| formula | symmetry | theory | lowest q = 0 optical phonon frequency ν_opt (minus sign if imaginary) [1/cm] |
|---|---|---|---|
| PbSrZr2O6 | Pmm2 | PBE | 49.95 |